| Compound | Method | Remark | Result |
|---|---|---|---|
| (O₂)_i in a-InZnO (In:Zn = 1:2) | HISS | a learned potential made the glass; not checked against measurements, and a related check on crystals missed | site-to-site standard deviation of the 0/-2 thermodynamic transition level (sites beside voids) 0.13 eV; site-to-site standard deviation of the 0/-1 thermodynamic transition level (sites beside voids) 0.22 eV; site-to-site standard deviation of the -1/-2 thermodynamic transition level (sites beside voids) 0.31 eV |
| (O₂)_i in amorphous In–Ga–Zn–O (In:Ga:Zn = 1:3:6) | HISS | a learned potential made the glass; not checked against measurements, and a related check on crystals missed | site-to-site standard deviation of the 0/-2 thermodynamic transition level (sites beside voids) 0.33 eV; site-to-site standard deviation of the 0/-1 thermodynamic transition level (sites beside voids) 0.38 eV; site-to-site standard deviation of the -1/-2 thermodynamic transition level (sites beside voids) 0.41 eV |
| molecular O₂ interstitial defect in a-InGaZnO₄ | HSE06 | a learned potential made the glass; not checked against measurements, and a related check on crystals missed | site-to-site standard deviation of the 0/-2 thermodynamic transition level (sites beside voids) 0.18 eV; site-to-site standard deviation of the 0/-1 thermodynamic transition level (sites beside voids) 0.39 eV; site-to-site standard deviation of the -1/-2 thermodynamic transition level (sites beside voids) 0.20 eV |
| (O₂)_i in a-InZnO (In:Zn = 1:1) | r2SCAN | a learned potential made the glass; not checked against measurements, and a related check on crystals missed; the sites that gave a value needn't be typical | site-to-site standard deviation of the 0/-1 thermodynamic transition level (sites beside voids) 0.25 eV |
| (O₂)_i in amorphous In–Ga–Zn–O (In:Ga:Zn = 2:1:1) | HSE06 | a learned potential made the glass; not checked against measurements, and a related check on crystals missed | site-to-site standard deviation of the 0/-2 thermodynamic transition level (sites beside voids) 0.29 eV; site-to-site standard deviation of the 0/-1 thermodynamic transition level (sites beside voids) 0.33 eV; site-to-site standard deviation of the -1/-2 thermodynamic transition level (sites beside voids) 0.39 eV |
| (O₂)_i in amorphous In–Ga–Zn–O (In:Ga:Zn = 1:2:1) | HSE06 (relaxed in HSE06) | a learned potential made the glass; not checked against measurements, and a related check on crystals missed | site-to-site standard deviation of the 0/-2 thermodynamic transition level (sites beside voids) 0.19 eV; site-to-site standard deviation of the 0/-1 thermodynamic transition level (sites beside voids) 0.27 eV; site-to-site standard deviation of the -1/-2 thermodynamic transition level (sites beside voids) 0.24 eV |
| (O₂)_i in amorphous In–Ga–Zn–O (In:Ga:Zn = 10:1:1) | DD-PBE0 | a learned potential made the glass; not checked against measurements, and a related check on crystals missed | site-to-site standard deviation of the 0/-2 thermodynamic transition level (sites beside voids) 0.18 eV; site-to-site standard deviation of the 0/-1 thermodynamic transition level (sites beside voids) 0.18 eV; site-to-site standard deviation of the -1/-2 thermodynamic transition level (sites beside voids) 0.33 eV |
| (O₂)_i in amorphous In–Ga–Zn–O (In:Ga:Zn = 5:1:3) | r2SCAN | a learned potential made the glass; not checked against measurements, and a related check on crystals missed | site-to-site standard deviation of the 0/-1 thermodynamic transition level (sites beside voids) 0.31 eV; site-to-site standard deviation of the -1/-2 thermodynamic transition level (sites beside voids) 0.24 eV |